Computed values

At the r2SCAN+rVV10 and r2SCAN level, SrIn(BF4)F2 (space group P1) (remark: signs depend on the cell's orientation) shows a piezoelectric stress constant (e11) of 0.44 C m⁻², a piezoelectric stress constant (e12) of 0.21 C m⁻², a piezoelectric stress constant (e13) of 0.03 C m⁻², a piezoelectric stress constant (e14) of 0.01 C m⁻², a piezoelectric stress constant (e15) of 0.06 C m⁻² and a piezoelectric stress constant (e16) of 0.15 C m⁻².
At the r2SCAN level, orthorhombic Cu₂Ba₂O₅ (space group Pna2₁, No. 33) (remark: signs depend on the cell's orientation) shows a piezoelectric stress constant (e15) of -0.02 C m⁻², a piezoelectric stress constant (e24) of -0.06 C m⁻², a piezoelectric stress constant (e31) of 0.20 C m⁻², a piezoelectric stress constant (e32) of 0.10 C m⁻² and a piezoelectric stress constant (e33) of 0.26 C m⁻².